Relaxed structures from a DFT study of atomic Cl adsorbed on Co/Si-terminated CoSi(100) precovered with 10.2 O per nm²

They can include metastable forms and reference structures, such as a clean host or a free molecule. Learned potentials proposed many of the starting structures, and made any amorphous part.

A slab (ClCo48O12Si48), relaxed in rev-vdW-DF2 with the first 48 atoms held:
109
Lattice="12.4992 0 0 -3.1248 9.3744 0 0 0 25" pbc="T T F"
Co 0 2.219 6
Co 6.25 2.219 6
Co 3.125 5.344 6
Co 9.374 5.344 6
Co 0 8.469 6
Co 6.25 8.469 6
Si 0.983 0 6.055
Si 7.232 0 6.055
Si 4.107 3.125 6.055
Si 10.357 3.125 6.055
Si 0.983 6.25 6.055
Si 7.232 6.25 6.055
Si 4.687 0.58 6.874
Si 10.937 0.58 6.874
Co 2.468 1.562 6.929
Co 8.718 1.562 6.929
Si 1.562 3.704 6.874
Si 7.812 3.704 6.874
Co -0.657 4.687 6.929
Co 5.593 4.687 6.929
Si -1.562 6.829 6.874
Si 4.687 6.829 6.874
Co 2.468 7.812 6.929
Co 8.718 7.812 6.929
Co 4.687 2.468 8.21
Co 10.937 2.468 8.21
Co 1.562 5.593 8.21
Co 7.812 5.593 8.21
Co -1.562 8.718 8.21
Co 4.687 8.718 8.21
Si 0.58 1.562 8.264
Si 6.829 1.562 8.264
Si 3.704 4.687 8.264
Si 9.954 4.687 8.264
Si 0.58 7.812 8.264
Si 6.829 7.812 8.264
Co 5.344 0 9.139
Co 11.594 0 9.139
Si 3.125 0.983 9.084
Si 9.374 0.983 9.084
Co 2.219 3.125 9.139
Co 8.469 3.125 9.139
Si 0 4.107 9.084
Si 6.25 4.107 9.084
Co -0.906 6.25 9.139
Co 5.344 6.25 9.139
Si 3.125 7.232 9.084
Si 9.374 7.232 9.084
Co 6.207 8.441 10.298
Co 0.017 2.24 10.432
Co 6.259 2.245 10.399
Co 3.145 5.402 10.433
Co 9.31 5.355 10.388
Co 0.031 8.506 10.435
Si 4.104 3.127 10.526
Si 10.354 3.176 10.489
Si 0.976 6.291 10.52
Si -2.155 9.358 10.474
Si 4.094 9.372 10.54
Si 7.151 6.225 10.691
Co 8.75 1.509 11.239
Si 4.691 6.934 11.212
Si 10.838 0.519 11.278
Si 4.709 0.59 11.341
Co 2.474 1.571 11.313
Si 7.905 3.619 11.341
Si 1.591 3.728 11.28
Co -0.61 4.685 11.297
Si -1.72 6.809 11.352
Co 8.642 7.797 11.4
Co 5.632 4.543 11.454
Co 2.508 7.834 11.469
Co 10.962 2.496 12.524
Co 6.656 0.609 12.632
Co 4.657 2.429 12.648
Co 1.504 5.523 12.608
Co -1.522 8.81 12.581
Si 0.631 1.569 12.732
Co 5.949 8.699 12.711
Co 10.006 4.69 12.758
Si 3.741 5.066 12.808
Co 7.841 5.342 12.775
Si 0.739 7.794 12.932
Co 5.557 6.361 13.089
Co -0.875 6.316 13.283
Co 11.444 0.303 13.396
Co 2.559 3.294 13.357
Si 8.92 1.354 13.5
Si 3.901 7.891 13.514
Si 6.456 3.376 13.614
Si -0.124 4.144 13.764
O 7.445 1.974 14.01
O 0.849 2.725 14.043
Si 7.383 7.47 14.061
Si 2.889 0.404 14.243
O 3.543 1.932 14.188
O 10.325 1.784 14.251
O 1.084 8.785 14.254
Si -2.17 8.218 14.631
O 8.666 8.357 14.843
Si 10.239 5.081 14.961
Si 7.523 5.143 15.059
O 6.361 3.98 15.185
O -1.788 6.696 15.211
O -0.865 4.239 15.295
O 6.922 6.625 15.469
Cl 3.478 7.64 15.531
O -1.278 9.352 15.49
O 8.913 4.789 15.9

A slab (ClCo48O12Si48, net moment 4.3 μB), relaxed in rev-vdW-DF2 with the first 48 atoms held:
109
Lattice="12.4992 0 0 -3.1248 9.3744 0 0 0 25" pbc="T T F"
Co 0 2.219 6
Co 6.25 2.219 6
Co 3.125 5.344 6
Co 9.374 5.344 6
Co 0 8.469 6
Co 6.25 8.469 6
Si 0.983 0 6.055
Si 7.232 0 6.055
Si 4.107 3.125 6.055
Si 10.357 3.125 6.055
Si 0.983 6.25 6.055
Si 7.232 6.25 6.055
Si 4.687 0.58 6.874
Si 10.937 0.58 6.874
Co 2.468 1.562 6.929
Co 8.718 1.562 6.929
Si 1.562 3.704 6.874
Si 7.812 3.704 6.874
Co -0.657 4.687 6.929
Co 5.593 4.687 6.929
Si -1.562 6.829 6.874
Si 4.687 6.829 6.874
Co 2.468 7.812 6.929
Co 8.718 7.812 6.929
Co 4.687 2.468 8.21
Co 10.937 2.468 8.21
Co 1.562 5.593 8.21
Co 7.812 5.593 8.21
Co -1.562 8.718 8.21
Co 4.687 8.718 8.21
Si 0.58 1.562 8.264
Si 6.829 1.562 8.264
Si 3.704 4.687 8.264
Si 9.954 4.687 8.264
Si 0.58 7.812 8.264
Si 6.829 7.812 8.264
Co 5.344 0 9.139
Co 11.594 0 9.139
Si 3.125 0.983 9.084
Si 9.374 0.983 9.084
Co 2.219 3.125 9.139
Co 8.469 3.125 9.139
Si 0 4.107 9.084
Si 6.25 4.107 9.084
Co -0.906 6.25 9.139
Co 5.344 6.25 9.139
Si 3.125 7.232 9.084
Si 9.374 7.232 9.084
Co 6.208 8.443 10.3
Co 0.023 2.248 10.43
Co 6.262 2.244 10.402
Co 3.142 5.399 10.431
Co 9.317 5.354 10.388
Co 0.03 8.506 10.434
Si 4.105 3.127 10.524
Si 10.354 3.174 10.488
Si 0.976 6.286 10.52
Si -2.158 9.361 10.479
Si 4.092 9.366 10.544
Si 7.16 6.227 10.679
Co 8.743 1.51 11.245
Si 4.69 6.933 11.206
Si 10.838 0.515 11.28
Si 4.707 0.602 11.339
Co 2.476 1.569 11.316
Si 1.6 3.726 11.288
Co -0.606 4.678 11.302
Si -1.703 6.822 11.338
Si 7.902 3.619 11.351
Co 5.627 4.558 11.437
Co 8.648 7.794 11.395
Co 2.505 7.832 11.464
Co 10.982 2.49 12.511
Co 6.649 0.624 12.649
Co 4.658 2.453 12.649
Co 1.497 5.527 12.617
Co -1.525 8.808 12.589
Si 0.637 1.573 12.74
Co 5.946 8.703 12.719
Co 9.986 4.716 12.761
Si 3.744 5.056 12.803
Co 7.808 5.349 12.783
Si 0.723 7.803 12.902
Co 5.554 6.368 13.091
Co -0.896 6.323 13.303
Co 11.445 0.303 13.399
Co 2.557 3.295 13.375
Si 8.915 1.373 13.503
Si 3.893 7.878 13.507
Si 6.457 3.375 13.64
Si -0.128 4.137 13.77
O 7.461 1.995 14.057
O 0.846 2.722 14.063
Si 7.384 7.476 14.073
Si 2.894 0.407 14.244
O 10.329 1.796 14.24
O 3.552 1.93 14.199
O 1.084 8.779 14.234
Si -2.164 8.216 14.649
O 8.671 8.363 14.849
Si 10.23 5.1 14.991
Si 7.51 5.152 15.074
O 6.341 3.997 15.205
O -0.882 4.237 15.296
O -1.797 6.705 15.27
O 6.92 6.639 15.484
Cl 3.475 7.654 15.528
O -1.267 9.355 15.496
O 8.899 4.789 15.915

A slab (Co48O12Si48, net moment 5 μB), relaxed in rev-vdW-DF2 with the first 48 atoms held:
108
Lattice="12.4992 0 0 -3.1248 9.3744 0 0 0 25" pbc="T T F"
Co 0 2.219 6
Co 6.25 2.219 6
Co 3.125 5.344 6
Co 9.374 5.344 6
Co 0 8.469 6
Co 6.25 8.469 6
Si 0.983 0 6.055
Si 7.232 0 6.055
Si 4.107 3.125 6.055
Si 10.357 3.125 6.055
Si 0.983 6.25 6.055
Si 7.232 6.25 6.055
Si 4.687 0.58 6.874
Si 10.937 0.58 6.874
Co 2.468 1.562 6.929
Co 8.718 1.562 6.929
Si 1.562 3.704 6.874
Si 7.812 3.704 6.874
Co -0.657 4.687 6.929
Co 5.593 4.687 6.929
Si -1.562 6.829 6.874
Si 4.687 6.829 6.874
Co 2.468 7.812 6.929
Co 8.718 7.812 6.929
Co 4.687 2.468 8.21
Co 10.937 2.468 8.21
Co 1.562 5.593 8.21
Co 7.812 5.593 8.21
Co -1.562 8.718 8.21
Co 4.687 8.718 8.21
Si 0.58 1.562 8.264
Si 6.829 1.562 8.264
Si 3.704 4.687 8.264
Si 9.954 4.687 8.264
Si 0.58 7.812 8.264
Si 6.829 7.812 8.264
Co 5.344 0 9.139
Co 11.594 0 9.139
Si 3.125 0.983 9.084
Si 9.374 0.983 9.084
Co 2.219 3.125 9.139
Co 8.469 3.125 9.139
Si 0 4.107 9.084
Si 6.25 4.107 9.084
Co -0.906 6.25 9.139
Co 5.344 6.25 9.139
Si 3.125 7.232 9.084
Si 9.374 7.232 9.084
Co 6.207 8.438 10.301
Co 0.022 2.244 10.431
Co 6.262 2.259 10.409
Co 3.146 5.398 10.441
Co 9.327 5.354 10.381
Co 0.028 8.5 10.426
Si 4.107 3.142 10.529
Si 10.355 3.171 10.488
Si 0.973 6.272 10.517
Si -2.16 9.353 10.489
Si 4.102 9.365 10.534
Si 7.185 6.232 10.61
Co 8.748 1.527 11.229
Si 10.839 0.517 11.281
Si 4.696 0.608 11.324
Co 2.47 1.564 11.311
Si 7.904 3.638 11.344
Si 1.596 3.714 11.291
Co -0.615 4.67 11.31
Si -1.699 6.821 11.341
Si 4.747 6.878 11.265
Co 2.489 7.842 11.406
Co 8.641 7.792 11.416
Co 5.616 4.596 11.474
Co 10.983 2.487 12.513
Co 6.646 0.634 12.616
Co 4.643 2.441 12.647
Co 1.485 5.508 12.621
Co -1.488 8.798 12.601
Co 7.773 5.408 12.739
Co 5.935 8.699 12.694
Si 0.639 1.556 12.756
Co 9.953 4.731 12.76
Si 3.714 4.999 12.821
Si 0.738 7.783 12.909
Co -0.89 6.305 13.304
Co 5.416 6.372 13.315
Si 3.82 7.912 13.333
Co 11.429 0.298 13.413
Co 2.537 3.247 13.381
Si 8.916 1.382 13.472
Si 6.436 3.37 13.613
Si -0.165 4.103 13.773
O 7.454 1.999 14.021
Si 7.453 7.478 13.955
O 0.834 2.707 14.088
O 10.316 1.792 14.24
O 3.57 1.895 14.206
Si 2.943 0.362 14.267
O 1.131 8.713 14.28
Si -2.143 8.213 14.656
O 8.693 8.335 14.855
Si 10.22 5.113 14.99
Si 7.497 5.168 15.016
O 6.346 3.998 15.176
O -0.919 4.213 15.3
O -1.764 6.701 15.272
O 6.829 6.652 15.345
O -1.237 9.338 15.512
O 8.867 4.856 15.903
